Crystal	Symmetry	Method	Weak moment m_WFM per magnetic atom [Bohr magnetons]	Canting angle of the magnetic moments [deg]
molybdenum trifluoride	No. 167	r2SCAN+U with spin-orbit coupling	0.325	6.49